First-principles data

The point defect V_{O}^× (site 1 of 3) in Y3O4Cl in Cmcm (supercell size: 32 atoms, reference: pure elements) was studied in vdW-DF-C09 (remark: doubtful: it includes the strain energy of another functional's geometry), where its formation energy equals 7.2 eV.

The point defect Cu_{Hg} in Cd2Hg2SeTe3 in Pmm2 (site fraction 1/8) was studied in r2SCAN, where its substitution energy equals 0.5 eV.

Within HISS, the (110) surface of Y5Ir4Ni in P4/mmm (7.1 Å film) (remark: doubtful: it includes the strain energy of another functional's geometry) is found to have a surface energy of 1.6 J/m².

Within PBEsol, the point defect V_{Ir}^× (site 1 of 2) in intermetallic MgIr3 in I4/mmm (in the iridium-rich limit, using a cell of 32 atoms) is found to have a formation energy of 2.3 eV.

The point defect Ge_{B} in Ca3BPO3 in P63/mmc (site fraction 1/6) was studied in r2SCAN+rVV10, where its net spin moment of the cell equals 1 μB and its largest spin moment on one atom equals 0.118 μB.

The point defect Lu_{Ba} in hexagonal perovskite BaNiO3 (site fraction 1/6) was studied in HSE06, where its substitution energy equals -1.3 eV.

Sn substituting for Zn (6-fold site) in Y2AuZn5 in P21/m (1 in 20) was studied in HSE06, where its substitution energy equals -0.3 eV.

Within r2SCAN, the point defect Si_{As} (site 2 of 3) in In4Al3P4As3 in Cm (site fraction 1/9) is found to have a substitution energy of 1.9 eV.

Within PBEsol, the (100) surface of GaAl2PAs2 in Immm (3.6 Å film) is found to have a surface energy of 0.5 J/m².

Within vdW-DF3-opt1, the intermetallic NiCu2Al3(110) surface in P4/mmm (10.4 Å thick film) (remark: doubtful: it includes the strain energy of another functional's geometry) is found to have a surface energy of 1.3 J/m².

Within HSE06, the intermetallic BaCa3Pd(10-10) surface in P63/mmc (7.0 Å thick film) (remark: doubtful: it includes the strain energy of another functional's geometry) is found to have a surface energy of 0.4 J/m².

Co substituting for Ti (12-fold site) in Ti5Te4 in I4/m (20% Co) was studied in HSE06, where its net spin moment of the cell equals 2.66 μB and its largest spin moment on one atom equals 1.975 μB.

Within HISS, the yttrium indium phosphide Y2InP in R-3m is found to have a computed band gap of 0.0 eV.

Within HSE06, the intermetallic MgSc4PtCu2(10-10) surface in R-3m (5.4 Å thick film) (remark: doubtful: it includes the strain energy of another functional's geometry) is found to have a surface energy of 1.4 J/m².

the strontium gadolinium niobium oxide Sr2GdNbO6 in P21/c was studied in r2SCAN, where its shear modulus (Hill average) equals 72.86 GPa, its Young's modulus (Hill average) equals 187.0 GPa, its largest spin moment on one atom equals 6.903 μB and its Poisson's ratio (Hill average) equals 0.283.

Mg2HfZrRh4 in P4/mmm was studied in r2SCAN, where its lattice constant a equals 4.488 Å and its lattice constant c equals 6.348 Å.

Within HSE06, Hf2N2Se in Immm is found to have a formation energy of -1.8 eV per atom.

the titanium copper silver sulfide Ti3CuAg2S8 in R-3m was studied in PET-MAD-S 1.6 (machine-learned potential), where its formation energy equals -1.0 eV per atom.

The point defect H_{i}^× in intermetallic TiTaW2 in P4mm (supercell of 32 atoms) was studied in r2SCAN+SOC, where its density of states within about 0.4 eV of the Fermi level equals 0.971 states/eV per atom.

the titanium niobium silicide TiNbSi4 in C2/m was studied in PBEsol, where its formation energy equals -0.6 eV per atom.

Within r2SCAN, the point defect V_{Al}^× in intermetallic MnCoPtAl in F-43m (supercell of 32 atoms) is found to have a density of states within about 0.4 eV of the Fermi level of 0.463 states/eV per atom, a net spin moment of the cell of 39.2 μB and a largest spin moment on one atom of 3.677 μB.

Within vdW-DF3-opt2, the point defect V_{Sn}^× (site 3 of 3) in lead tin sulfide PbSnS2 in C2/m (supercell size: 48 atoms, reference: pure elements) (remark: doubtful: it includes the strain energy of another functional's geometry) is found to have a formation energy of 1.4 eV.

The point defect Ni_{Zn} in cubic ZnTe (site fraction 1/27) was studied in LDA, where its net spin moment of the cell equals 2 μB and its largest spin moment on one atom equals 0.990 μB.

The point defect V_{Se}^× (4-fold site) in YSnSe2O in P4/nmm (supercell of 30 atoms) was studied in LDA, where its density of states within about 0.4 eV of the Fermi level equals 0.210 states/eV per atom.